HSE06 on r2SCAN geometries gives an H atom (of a hydroxyl; nearest O at 1.008 and 1.65 Å; its O has Zn at 1.90 Å (which has 4 O), Zn at 2.06 Å (4 O), In at 2.32 Å (6 O)) at interstitial H (charge +1; as a hydroxyl; nearest metals Zn at 2.4 Å, Zn at 2.6 Å, Zn at 2.8 Å, Ga at 2.9 Å and In at 3.0 Å) in amorphous phase of In-Ga-Zn-O with 1:1:2 cation stoichiometry (remark: such values missed their lab check, which had only other elements; a learned potential made the glass; includes a lasting rearrangement of the glass) a C_Q(²H) of 0.177 MHz and an EFG asymmetry parameter η of 0.02.

HSE06 on r2SCAN geometries predicts that an H atom (of a hydroxyl; nearest O at 0.978 and 2.44 Å; its O has Ga at 1.94 Å (which has 4 O), In at 2.29 Å (5 O), In at 2.35 Å (6 O)) at interstitial H (charge +1; as a hydroxyl; nearest metals Ga at 2.4 Å, In at 2.6 Å, In at 2.7 Å, In at 3.4 Å and In at 3.6 Å) in a-InGaO (In:Ga = 3:1) (remark: such values missed their lab check, which had only other elements; a learned potential made the glass) has a C_Q(²H) of 0.267 MHz and an EFG asymmetry parameter η of 0.04.

HSE06 on r2SCAN geometries predicts that an H atom (neighbours Zn at 1.56 Å (which has 3 O); nearest O at 2.57 and 2.69 Å) at an O vacancy holding one H (charge -1; as H on metal; the missing O was bonded to 1 In, 1 Ga and 1 Zn; nearest metals Ga at 1.6 Å, In at 1.9 Å, Zn at 1.9 Å, Ga at 3.2 Å and In at 3.5 Å) in non-crystalline InGaZnO4 formed by cooling at 3 kelvin per picosecond (remark: such values missed their lab check, which had only other elements; a learned potential made the glass; metals trap two of the electrons, and in HSE06 such forms are almost never as stable as charge +1; includes a lasting rearrangement of the glass) has a C_Q(²H) of 0.062 MHz and an EFG asymmetry parameter η of 0.09.

LAK on r2SCAN geometries predicts that an H atom (neighbours Ga at 1.54 Å (which has 3 O); nearest O at 2.56 and 2.58 Å) at interstitial H (charge -1; as H on metal; nearest metals Ga at 1.5 Å, Ga at 2.5 Å, Ga at 3.0 Å, Ga at 3.1 Å and Ga at 3.3 Å) in a-InGaO (In:Ga = 1:2) (remark: such values missed their lab check, which had only other elements; a learned potential made the glass; usually not the lowest form at this charge) has a C_Q(²H) of 0.086 MHz and an EFG asymmetry parameter η of 0.03.